Calculated properties

## one In atom adsorbed on 6% biaxially tensile-strained free-standing pristine monolayer 1H-WSe2, where it lands
r2SCAN+rVV10 results
remark: the spin state depends on the k-mesh
m_Hirshfeld(In): 0.00 μB
N↑ − N↓: 1 μB